ScRhAu4 [C2/m] by GGA-PBEsol → average DOS within approximately ±0.2 eV of the Fermi level 0.549 states/eV per atom, shear modulus (VRH average) 50.36 GPa, aggregate Young's modulus Y (VRH) 137.7 GPa, direction-averaged Drude plasma frequency 3.998 eV, ρ$_{0λ}$ averaged over transport directions 14.70 10⁻¹⁶ Ω m², Poisson's ratio ν$_{H}$ in the Hill approximation 0.367
TiC [P-6m2] by LDA → average DOS within approximately ±0.2 eV of the Fermi level 0.180 states/eV per atom
ZrNbCB [P4/mmm] by HSE06 → average DOS within approximately ±0.2 eV of the Fermi level 0.160 states/eV per atom, average Fermi velocity 5.216 10⁵ m/s
CaScZn$_{4}$ [F$\bar{4}$3m, no. 216], keeping the CaYZn$_{4}$ lattice by TPSS → average DOS within approximately ±0.2 eV of the Fermi level 0.535 states/eV per atom